First-principles data

Q: What does PW91 give for a (111)-oriented Pd surface (Fm-3m, cubic) (4.5 Å thin film) (remark: doubtful)?
A: The near-Fermi-level density of states (DOS, window half-width ≈ 0.2 eV) is 2.252 states/eV per atom.